Computed values

[DFT-HSE06] zirconium(II) fluoride (space group P6₃/mmc, No. 194): computed minimum direct energy gap = 2.95 eV
[r2SCAN+U] Ba2V3O9 (space group P21): bulk modulus B = 54 GPa
[DFT-r2SCAN] SrIr₂As₂ (space group I4/mmm, No. 139): modulus of rigidity = 30 GPa, E = 83 GPa
[DFT-r2SCAN] MnFe₂B₄ (space group Immm, No. 71): formation energy from the elements = -0.28 eV per atom